{"compound": "tetragonal TaSn2(101) surface", "space_group": "I4/mcm, tetragonal", "system": "10.8 Å slab", "method": "r2SCAN+SOC", "calculated E_g [eV]": 0.00}
{"compound": "MoGaO4", "space_group": "I41md", "system": "(110) surface, 9.2 Å film", "method": "DFT (r2SCAN)", "calculated E_g [eV]": 0.00}
{"compound": "tetragonal CoPd3Ni4(100) surface", "space_group": "I4/mmm, tetragonal", "system": "9.2 Å slab", "method": "SOGGA", "calculated E_g [eV]": 0.00}
{"compound": "orthorhombic GaInAs2(110) surface", "space_group": "Pmc2_1, orthorhombic", "system": "7.2 Å slab", "method": "GW (G0W0 from r2SCAN)", "calculated E_g [eV]": 2.06, "lab value": "Ga0.5In0.5As (alloy): band gap = 0.8 eV (polycrystal, 100 K, direct, n = 5e16 to 2.5e18 cm-3, photoconductivity)"}
{"compound": "monoclinic RbHS (rubidium hydrogen sulfide)", "space_group": "P2_1/m, monoclinic", "method": "HSE12s", "calculated E_g [eV]": 4.22}
{"compound": "tetragonal Ta3Mo4Cr(110) surface", "space_group": "P4/mmm, tetragonal", "system": "11.1 Å slab", "method": "DFT (r2SCAN)", "calculated E_g [eV]": 0.00}
{"compound": "HfNbTa2C4", "space_group": "P-1", "method": "HSE12+SOC", "calculated E_g [eV]": 0.00}
{"compound": "monoclinic HfSn4S9Se", "space_group": "Cm, monoclinic", "system": "ultrathin sheet, 1 monolayer", "method": "HSEsol", "calculated E_g [eV]": 1.34}
{"compound": "tetragonal TiMo2Ga2(100) surface", "space_group": "P4/mbm, tetragonal", "system": "16.7 Å slab", "method": "hybrid DFT (HSE06)", "calculated E_g [eV]": 0.00}
{"compound": "orthorhombic NbMo3Ir6Co6", "space_group": "Imm2, orthorhombic", "method": "DFT-PBEsol", "calculated E_g [eV]": 0.00}
{"compound": "rhombohedral Sc4HfAl2(0001) surface", "space_group": "R-3m, rhombohedral", "system": "7.3 Å slab", "method": "optB88-vdW", "calculated E_g [eV]": 0.00}
{"compound": "NaLi2Au3C6", "space_group": "R32", "method": "sX-LDA", "calculated E_g [eV]": 2.28}
{"compound": "cubic TiVRuSn(110) surface", "space_group": "F-43m, cubic", "system": "8.9 Å slab", "method": "DFT-PBEsol", "calculated E_g [eV]": 0.00}
{"compound": "TaWCo3Ni3", "space_group": "Amm2", "method": "hybrid DFT (HSE06)", "calculated E_g [eV]": 0.00}
{"compound": "orthorhombic Ca2GeS4(001) surface", "space_group": "Fddd, orthorhombic", "system": "11.3 Å slab", "method": "DFT-PBEsol", "calculated E_g [eV]": 2.03}
{"compound": "tetragonal VPtGa(110) surface", "space_group": "I4mm, tetragonal", "system": "7.8 Å slab", "method": "HSEsol", "calculated E_g [eV]": 0.00}
{"compound": "monoclinic In4Sn5(010) surface", "space_group": "C2/m, monoclinic", "system": "9.6 Å slab", "method": "HSEsol", "calculated E_g [eV]": 0.00}
{"compound": "LuSeO3F", "space_group": "P21/m", "method": "hybrid DFT (HSE06)", "calculated E_g [eV]": 5.54}
{"compound": "LaPdBi2", "system": "film with its surfaces parallel to the (101) planes, thickness t ≈ 8 Å (ordered-cell indices), Pb substitution at the outermost Bi sites", "method": "HSE12", "calculated E_g [eV]": 0.00}
{"compound": "monoclinic Ba2GeNAs", "space_group": "P2_1/m, monoclinic", "method": "hybrid DFT (HSE06)", "calculated E_g [eV]": 0.47}
{"compound": "orthorhombic CsPSSe2(110) surface", "space_group": "Immm, orthorhombic", "system": "11.4 Å slab", "method": "HISS", "calculated E_g [eV]": 3.00}
{"compound": "Y2HfGa2", "system": "film with its surfaces parallel to the (100) planes, thickness t ≈ 14 Å (ordered-cell indices), Al substitution at the outermost Ga sites", "method": "HSE03", "calculated E_g [eV]": 0.00}
{"compound": "FeCo6Ga3", "space_group": "P21/m", "system": "(010) surface, 4.0 Å film", "method": "DFT-PBEsol", "calculated E_g [eV]": 0.00}
{"compound": "tetragonal CsKPdH2", "space_group": "I4mm, tetragonal", "method": "DFT-PBEsol", "calculated E_g [eV]": 1.10}
{"compound": "tetragonal CoNiCu(100) surface", "space_group": "P4/nmm, tetragonal", "system": "3.7 Å slab", "method": "DFT-PBEsol", "calculated E_g [eV]": 0.00}
{"compound": "Hf3TiS6Se2", "space_group": "Cm", "method": "HSE06+D3", "calculated E_g [eV]": 1.20}
{"compound": "orthorhombic ScZr2Fe(100) surface", "space_group": "Pnma, orthorhombic", "system": "9.4 Å slab", "method": "hybrid DFT (HSE06)", "calculated E_g [eV]": 0.00}
{"compound": "orthorhombic LaYbSe2S", "space_group": "Cmc2_1, orthorhombic", "method": "SOGGA", "remark": "4f levels left out", "calculated E_g [eV]": 0.37}
{"compound": "cubic Mo3Pb", "space_group": "Pm-3n, cubic", "method": "DFT (r2SCAN)", "calculated E_g [eV]": 0.00}
{"compound": "trigonal In2GaPSb2(11-20) surface", "space_group": "P3m1, trigonal", "system": "8.7 Å slab", "method": "r2SCAN+rVV10", "calculated E_g [eV]": 1.04}
{"compound": "Sr2MnO3F", "space_group": "P4/nmm", "system": "(100) surface, 3.8 Å film", "method": "hybrid DFT (HSE06)", "remark": "not the ground state", "calculated E_g [eV]": 1.97}
{"compound": "β-lanthanum disulphide(100) surface", "system": "12.1 Å slab", "method": "HISS", "calculated E_g [eV]": 1.54}